Calculated properties

## tetragonal SnSiO4 [I41/amd, tetragonal], (110)-oriented surface, 9.3-Å-thick slab
revPBE+D3(BJ) results
E_vac − E_VBM: 7.90 eV

## WMoS4 [P-6m2], Bi substituting for W, 1 in 4
PBE+D3(BJ) results
a: 3.258 angstrom
lattice constant c: 11.92 angstrom
mean distance between the dopant and its 6 nearest neighbours: 2.620 angstrom
atomic volume change ΔΩ/Ω0: 5.338 %

## monoclinic hafnium titanium tantalum silicide HfTi2TaSi8 [Pm, monoclinic], neutral antisite titanium on the silicon sublattice (site 6 of 8), 24-site supercell
r²SCAN results
density of states within about 0.4 eV of the Fermi energy: 0.352 states/eV per atom

## ZrMo2 Laves phase, tantalum incorporated on the zirconium sublattice, substitution level 1/8
LDA results
remark: doubtful: it includes the strain energy of another functional's geometry
substitution energy: 0.64 eV

## wurtzite AlP [P63mc]
r²SCAN results
calculated width of the largest electronic gap close to EF: 2.299 eV
calculated electronic gap between occupied and empty levels: 2.299 eV
experimental value: AlP (adamantine, F-43m): band gap = 2.41 eV (300 K)

## trigonal SnSi2CGe2 [P3m1, trigonal], (11-20)-oriented surface, 3.8-Å-thick slab
r²SCAN results
average nearest-neighbor distance ⟨dNN⟩: 2.112 angstrom
z_max − z_min of the slab's atomic positions: 2.694 angstrom
smallest interatomic separation: 1.785 angstrom

## monoclinic intermetallic Ag2CuSn [Pm, monoclinic]
PBEsol results
density of states within about 0.2 eV of the Fermi energy: 0.272 states/eV per atom
shear modulus (VRH average): 29.23 GPa
E_VRH: 80.42 GPa
Poisson's ratio from the Hill-averaged bulk and shear moduli: 0.375
aggregate compressional wave velocity VP: 3.861 km s⁻¹
speed of sound (shear waves, polycrystal): 1.724 km s⁻¹

## ScGa2In3N6 [C2/m]
PET-OMAD-S+D3(BJ) (machine-learned potential) results
speed of sound (shear waves, polycrystal): 3.676 km s⁻¹
Debye temperature (elastic): 547.5 K

## monoclinic yttrium aluminum nitride YAl2N3 [P21/m, monoclinic]
SevenNet-l3i5+D3(BJ) (machine-learned potential) results
atomic volume: 10.6 Å³ per atom

## orthorhombic Ga2AlAs2Sb [Imm2, orthorhombic]
PET-OMAD-S (machine-learned potential) results
incompressibility: 58 GPa

## rhombohedral Ba2LaSbO6 [R-3, rhombohedral], neutral antisite antimony on the lanthanum sublattice, 40-atom cell, μi = μi(pure element)
r2SCAN+D4 results
formation enthalpy: 6.70 eV

## stishovite (SiO2) [P42/mnm], (001) surface, 8.1 Å film
r²SCAN results
electron affinity: 3.89 eV
experimental value: SiO2 (amorphous): electron affinity = 0.9 eV (298 K)

## tetragonal cobalt nickel silicide CoNiSi4 [P4/nmm, tetragonal]
LDA results
atomic volume: 12.3 Å³ per atom

## tetragonal intermetallic Fe2Co3Al [P4/mmm, tetragonal], (110)-oriented surface, 4.0-Å-thick slab
PBE results
remark: doubtful
density of states within about 0.2 eV of the Fermi energy: 1.060 states/eV per atom
spin polarisation in the vicinity of the Fermi level: -53.91 %

## orthorhombic indium gallium aluminum phosphide In5GaAl2P8 [Fmm2, orthorhombic]
PBEsol results
direction-averaged hole mass mh (harmonic mean): 0.203 mₑ
energy of mixing ΔE_mix (reference states: In3AlP4 and Ga3AlP4, both in space group I-42m): 8.925 meV/atom

## pyrite-type palladium diselenide, (100)-oriented surface, 9.3-Å-thick slab
PET-OMat-S (machine-learned potential) results
surface formation energy: 0.20 J/m^2